DFT results

DFT-r2SCAN gives GdFeC2 in Amm2 an average Gd Bader charge of 1.72 e, an average Fe Bader charge of 0.42 e and an average C Bader charge of -1.07 e.
DFT-r2SCAN predicts that AgFeO₃ in R3̄ has a mean Fe spin magnetic moment including the spin polarization it induces of 2.99 Bohr magnetons.
DFT-r2SCAN predicts that ZrTa2Al in P4mm has an unscreened Drude plasma frequency ħω_p of 4.15 eV, an unscreened plasma energy (minimum over polarisation directions) of 3.38 eV, an energy of the lowest-lying plasmon of 18.92 eV, an αs (opaque sample) of 42 %, a daylight transmission at 10 nm thickness of 17 % and a spectral width of the indefinite-permittivity range of 0.00 eV.
r2SCAN+U gives V9O22 in P21/m a G of 41.2 GPa, an E of 104 GPa, a lateral contraction ratio ν of 0.26, a D_calc of 3.54 g/cm³, a hydrostatic bulk modulus of 61.9 GPa and an AU of 1.4.
DFT-r2SCAN predicts that NbPd in P4/mmm has an elastic stiffness constant C11 of 361 GPa, an elastic stiffness constant C12 of 102 GPa, an elastic stiffness constant C13 of 148 GPa, an elastic stiffness constant C33 of 328 GPa, an elastic stiffness constant C44 of 115 GPa and an elastic stiffness constant C66 of 16.4 GPa.
DFT-r2SCAN gives Ba3CdSi2O8 in P-3m1 an ab-plane hole mass of 7.3 m₀ and a mh* along c of 2.0 m₀.
r2SCAN+rVV10 predicts that BaCr₂Se₄ in Pmmn has an elastic stiffness constant C44 of 20.7 GPa, an elastic stiffness constant C55 of 32.7 GPa and an elastic stiffness constant C66 of 15.2 GPa.
DFT-r2SCAN gives Cu₃PSe₃S in Cm an elastic stiffness constant C11 of 121 GPa, an elastic stiffness constant C12 of 39.4 GPa, an elastic stiffness constant C13 of 64.3 GPa, an elastic stiffness constant C22 of 127 GPa, an elastic stiffness constant C23 of 63.9 GPa and an elastic stiffness constant C33 of 100 GPa.
DFT-r2SCAN gives Ti3PdPt2 in Cmmm a density of states at the Fermi energy of 0.66 per eV per atom.
r2SCAN+rVV10 predicts that C18H8CuF4N2O4 in P-1 has an electron density-of-states effective mass of 8.0 m₀, an effective density of states in the conduction band at room temperature of 5.7e+20 per cm³, a gap to the next-higher conduction band in the same spin channel of 0.03 eV, an energy separation to the opposite-spin conduction band minimum of 0.50 eV, a mh of 23 m₀ and a hole DOS effective mass of 6.2 m₀.
r2SCAN+rVV10 gives K₃Tl₄InBr₈ in R3̄m a calculated energy band gap of 2.24 eV.
DFT-r2SCAN gives LaMg₃Rh in P2₁/m a bulk modulus of 49 GPa.
r2SCAN+rVV10 predicts that Ag₂In₂GeSe₆ in Cc has a Pugh's ratio B/G of 2.12, a longitudinal speed of sound of 3.14 km s⁻¹, a transverse elastic wave velocity vt of 1.69 km s⁻¹, a mean sound velocity vm of 1.89 km s⁻¹, a characteristic Debye temperature Θ of 190 K and a κL,min of 0.41 W/(m·K).
DFT-r2SCAN gives Zr₂AgZn in P4/mmm (remark: metallic, and in good metals electrons carry most of the heat) a Pugh's ratio B/G of 3.49, a longitudinal speed of sound of 4.41 km s⁻¹, a transverse elastic wave velocity vt of 2.01 km s⁻¹, a mean sound velocity vm of 2.26 km s⁻¹, a characteristic Debye temperature Θ of 252 K and a κL,min of 0.66 W/(m·K).
DFT-r2SCAN gives CaAlAs in Pnma an Im ε_inter at ħω = 3 eV of 16 and an Im ε_inter at ħω = 5 eV of 9.0.
DFT-r2SCAN predicts that Ce2SiS5 in P21/c has a μ_0M_s of 0.032 T.